- N₂H₄* + F* → NH₂NH* + HF* step on the (111) surface of Mo: r2SCAN+rVV10//rev-vdW-DF2 (remark: not checked against measurements) surface reaction energy ΔE, each adsorbate in its own cell 0.31 eV
- *TiBr₄ + *H → *TiBr₃ + *HBr over Si-terminated TiSi(210) (cell axes b < c < a): r2SCAN+rVV10//rev-vdW-DF2 (remark: this method puts whole depositions too far uphill) surface reaction energy ΔE, each adsorbate in its own cell 0.98 eV
- clean Ge(001)-(2×1) with its surface layer replaced by As, reaction 2 As (top layer) → As2(g) + a dimer vacancy (desorption of a group V dimer) at the two atoms of one dimer (bare As and bare As), 2.56 nm² supercell: r2SCAN+rVV10 (remark: not checked against measurements; for the first to leave a perfect terrace) energy of reaction to the separated products 5.35 eV
- reaction of adsorbed H₂O with adsorbed I to give adsorbed HI and adsorbed OH on Ni-terminated δ-Ni₂Si(100), indexed with b < a < c: r2SCAN+rVV10//rev-vdW-DF2 (remark: not checked against measurements) surface reaction energy ΔE, each adsorbate in its own cell 1.29 eV
- TaI₅(ad) + Al(CH₃CH(CH₂)CH₃)2(ad) → TaI₄(ad) + Al(CH₃CH(CH₂)CH₃)2I(ad) on Al₃Ta(110) (Al-terminated): r2SCAN+rVV10//rev-vdW-DF2 (remark: this method puts whole depositions too far uphill) surface reaction energy ΔE, each adsorbate in its own cell -1.38 eV
- dissociation of adsorbed Si₂H₆ into SiH₃SiH₂* and H* on Si-terminated C54 TiSi₂(111): rev-vdW-DF2 (remark: not checked against measurements) surface reaction energy ΔE, each adsorbate in its own cell -0.33 eV
- the reaction CH3CHCCCH2* → CH3CCCCH2* + H* on Ru/Si-terminated CsCl-type RuSi(110): optB88-vdW//rev-vdW-DF2 (remark: not checked against measurements) surface reaction energy ΔE, each adsorbate in its own cell 0.96 eV
- the reaction TiBr4* + H* → TiBr3* + HBr* on Al-terminated γ-TiAl(110): RPBE//rev-vdW-DF2 (remark: this method puts whole depositions too far uphill; may include the slab's own magnetism) surface reaction energy ΔE, each adsorbate in its own cell 1.63 eV
- transfer of CH₂CHCHCH from adsorbed Ru(CH₂CHCHCH) to the Ru(0001) surface, leaving a Ru adatom: rev-vdW-DF2 (remark: this method puts whole depositions too far uphill) surface reaction energy ΔE, each adsorbate in its own cell -0.21 eV
- splitting of surface-bound RhH into adsorbed rhodium and hydrogen atoms on Rh(111): rev-vdW-DF2 (remark: this method puts whole depositions too far uphill) surface reaction energy ΔE, each adsorbate in its own cell 0.03 eV
- bare AlN(10-10), etch step *NH2 + *NH → *N + NH3(g) (NH3 forming from NH2 and a neighbouring NH; once the site has reacted with 3 HF), 0.93 nm² cell: RPBE//r2SCAN+rVV10 (remark: not checked against measurements; the initial surface may have a lower form) net reaction energy after product desorption 3.71 eV, reaction energy with the products still adsorbed 2.55 eV
- the reaction Al(N(CH3)2)* → Al* + N(CH3)2* on Al-terminated θ-CuAl2(001): RPBE//rev-vdW-DF2 (remark: this method puts whole depositions too far uphill) surface reaction energy ΔE, each adsorbate in its own cell -0.04 eV